Within r2SCAN, the (001) surface plane of rock-salt strontium sulfide (space group Fm-3m) (12.0 Å film) is found to have an ionization potential of 4.74 eV.